Within r2SCAN-D4/SMD//B3LYP-D4, hydrolytic Si–O cleavage facilitated by aqueous H2PO4⁻ in a Si(OH)2F-OSiH3 cluster representing SiO2 (3 further explicit waters, etchant at 1 mol/L, associative path) (remark: this method missed its lab check) is found to have a Gibbs energy barrier at 25 °C (largest rise from the reactants or any minimum reached first) of 53.8 kJ/mol and a log10 of the Eyring rate per bond in s⁻¹ (25 °C, 1 mol/L of etchant) of 3.4.
Within r2SCAN+rVV10 on rescaled rev-vdW-DF2 geometries, I_Si in TaSi2(10-12) (Si termination, depth 4.2 Å) (remark: the same calculation in rev-vdW-DF2 missed its lab check on pure metals) is found to have a substitution energy (I taken from gaseous HI minus ½ H2, Si returned to solid Si) of 3.99 eV.
Within r2SCAN+rVV10, Al-doped rutile TiO2 with 2 Al replacing Ti and 1 O vacancy per 16 formula units (lowest arrangement found, (110) film clamped to the lattice of MoO2, space group C2) (remark: not checked against measurements; the rutile cell can't hold a distortion that may lower it; for one orientation of the dopants) is found to have a strain energy relative to the stress-free cell of 180.2 meV per formula unit, a mean in-plane stress (positive if tensile) of -4.6 GPa, a strain imposed on the film's plane through the basal lattice constant (positive if tensile) of 6.13 % and a strain imposed on the film's plane through lattice constant c (positive if tensile) of -5.44 %.
Within RPBE on rescaled rev-vdW-DF2 geometries, a single As_Si defect in the first atomic layer of TiSi(210) (Si/Ti termination) (axes b < c < a) (remark: the same calculation in rev-vdW-DF2 missed its lab check on pure metals) is found to have a substitution energy (As taken from gaseous AsH3 minus 3/2 H2, Si returned to solid Si) of -1.31 eV and a segregation energy (from the like site 5.0 Å deep, negative if this site is favored) of -1.31 eV.
the conversion of adsorbed TiBr4 and adsorbed AlCl2 into adsorbed AlBrCl2 and adsorbed TiBr3 on Al-terminated Al3Ti(110) was studied in rev-vdW-DF2 (remark: this method puts whole depositions too far uphill; the program warned about an electronic state), where its reaction energy (each species adsorbed separately) equals 0.05 eV.
the reaction Mo(CH3C(O)CC(CH3)O)(acac)2* → Mo(acac)2* + CH3C(O)CC(CH3)O* on Mo(110) (acac: acetylacetonate) was studied in rev-vdW-DF2, where its Mo-O distance in the transition state (breaking bond) equals 2.87 Å, its magnitude of the transition state's imaginary frequency (rigid slab) equals 31 cm-1, its net Bader charge on the adsorbate in the transition state equals -3.89 e and its zero-point correction to the forward barrier equals -0.04 eV.
Within r²SCAN, an As-on-O substitution (AsO) in quartz-type GeO2 is found to have a Bader charge of the As atom (defect charge +5) of 1.92 e, a Bader charge of the As atom (defect charge +3) of 1.53 e, a Bader charge of the As atom (defect charge +1) of 0.80 e, a Bader charge of the As atom (defect charge 0) of -0.04 e and a Bader charge of the As atom (defect charge -1) of -0.38 e.
Within r2SCAN + SOC + Boltzmann transport with a constant relaxation time, Ru (r2SCAN structure) (remark: the same calculation in r2SCAN missed its lab check on Hall coefficients for a constant mean free path) is found to have an ordinary weak-field Hall coefficient at 295 K (negative if electron-like) (field along a) of 0.940 ×10⁻¹⁰ m³/C, an ordinary weak-field Hall coefficient at 295 K (negative if electron-like) (field along c) of 0.774 ×10⁻¹⁰ m³/C and an ordinary weak-field Hall coefficient at 295 K (negative if electron-like) (averaged over directions) of 0.885 ×10⁻¹⁰ m³/C.